Ba3Hg2 (P4/mbm) by r2SCAN -> calculated density 6.45 g/cm³, energy above the convex hull of competing phases 49 meV/atom, cohesive energy E_c 1.86 eV atom⁻¹, density of states at the Fermi energy 1.38 per eV per atom
NaAgCl2 (P4/mmm) by r2SCAN -> theoretical bandgap energy 1.95 eV
Cd(HCO2)(OH) (Pmn21), start: r²SCAN by GW (G0W0@r²SCAN) -> theoretical bandgap energy 5.90 eV
PbSnI4 (P21/m) by HSE06 -> theoretical smallest valence-to-conduction band separation at the same k-point 2.09 eV, theoretical E_g (with SOC) 1.69 eV